Computed values

AgSe in F-43m, neutral Se vacancy, 32-atom cell, Ag-rich; DFT-PBEsol (remark: doubtful); defect formation energy 0.64 eV
monoclinic GeSi2N4 in Pm, #6, aluminum substituting for germanium (site 1 of 2), 1 out of 4; DFT-r2SCAN; a-axis length 7.751 Å; unit-cell parameter b 2.958 Å; lattice parameter c 7.754 Å; ⟨d_NN⟩ (dopant site, 4-fold coordination) 1.814 Å; relative change in volume per atom 0.173 %
beta-lithium aluminide in Fd-3m, #227, silver substituting for lithium, 1 out of 16; DFT (LDA) (remark: doubtful: it includes the strain energy of another functional's geometry); substitution energy 0.35 eV
MoSeTe in Pm, Cl substituting for Se (site 1 of 4), 1 in 8; rev-vdW-DF2; N(E) within ~0.4 eV of E_F 0.345 states/eV per atom
orthorhombic ordered Hf0.6Zr0.4N in Immm, #71; rSCAN; N(E) within ~0.4 eV of E_F 0.296 states/eV per atom
A15 Nb3Pt, neutral niobium-on-platinum antisite defect, 32-atom host supercell, Pt-rich regime; PET-OMat-S (machine-learned potential); defect formation energy 2.56 eV
trigonal ordered MgS0.875Se0.125 in P3m1, #156, neutral magnesium monovacancy (site 7 of 8), periodic cell with 48 atoms; AM05; total spin moment m_s of the cell 1.915 Bohr magnetons; highest spin magnetic moment among all atomic sites 0.455 Bohr magnetons
tetragonal TiVC2 in P4/mmm, #123; DFT-PBEsol; N(E) within ~0.2 eV of E_F 0.411 states/eV per atom; Fermi velocity averaged over the Fermi surface 4.461 10⁵ m/s
cubic ordered LiBr0.75Cl0.25 in Pm-3m, #221; DFT-r2SCAN; conduction-band effective mass 0.39 m_e
monoclinic HfSnO4 in C2/m, #12; DFT-r2SCAN; atomic volume 13.9 Å^3/atom
W2MoTe2SSe3, sheet; DFT-HSE06 (remark: doubtful); valence band maximum below the vacuum level 5.32 eV
epsilon-AuSn2; DFT-PBE; N(E) within ~0.4 eV of E_F 0.348 states/eV per atom
tetragonal Nb4CoSi in P4/mcc, #124; DFT-PBE; N(E) within ~0.4 eV of E_F 0.893 states/eV per atom
Zr2TiSiO8 in I-4m2, V substituting for Zr (site 1 of 2), 1 in 6; DFT-PBE; highest spin magnetic moment among all atomic sites 0.986 Bohr magnetons
trigonal Na2MnN2 in P-3m1, #164, (11-20)-oriented surface, 8.9-Å-thick slab; DFT-r2SCAN (remark: doubtful); work function Φ 2.00 eV
hexagonal boron phosphide in P-6m2, #187, 2D sheet, 1L nanosheet; rev-vdW-DF2; electron affinity 4.32 eV
cubic palladium monosilicide in P213, #198, germanium substituting for silicon, 1 out of 16; r2SCAN+rVV10; N(E) within ~0.4 eV of E_F 0.349 states/eV per atom
monoclinic HfZrSn2S8 in Pm, #6; PBE+D3(BJ); conduction-band effective mass 0.74 m_e
Cd2HgSTe2 in Imm2, (010) surface, 8.9 Å film; DFT (LDA); E_surf 0.32 J m⁻²
trigonal BeZn2SSe2 in P3m1, #156, (11-20)-oriented surface, 5.7-Å-thick slab; DFT-r2SCAN; mean distance to the closest neighbouring atom 2.240 Å; geometric slab thickness excluding atomic radii 4.354 Å; minimum distance between any two atoms 2.065 Å
delafossite PdCoO2 in R-3m, #166, neutral palladium-on-cobalt antisite defect, 28-atom cell, μ_i = μ_i(pure element); DFT-PBE (remark: doubtful); defect formation energy 2.65 eV
B2 ScAg in Pm-3m, #221, titanium substituting for scandium, 1 out of 16; DFT-r2SCAN; N(E) within ~0.4 eV of E_F 0.893 states/eV per atom
rhombohedral ordered AlP0.5As0.5 in R3m, #160; DFT-r2SCAN; hole effective mass m_h* harmonically averaged over directions 0.307 m_e
rhombohedral Na2NbSbO6 in R3, #146; DFT-PBE; relative permittivity ε_r (electronic contribution, averaged over directions) 3.814; mean long-wavelength refractive index 1.953; birefringence Δn (n_e − n_o) -0.394